Calculated properties

(101) surface of α-cristobalite SiO2 with a single-silanol density of 4.9 nm⁻², etch step (*O)3Sn(OH) + HCl(g) → (*O)3SnCl + H2O(g) (HCl replacing OH; Sn in place of the reacting Si atom), A_cell = 1.63 nm² by r2SCAN+rVV10 (remark: the saddle covers only a later part of the step; charges from the smooth valence density) → partial charge (Bader) on the reacting tin at the transition state 2.42 e, partial charge (Bader) on the reacting oxygen at the transition state -1.33 e, partial charge (Bader) on the reacting chlorine at the transition state -0.51 e, partial charge (Bader) on the reacting hydrogen at the transition state 0.66 e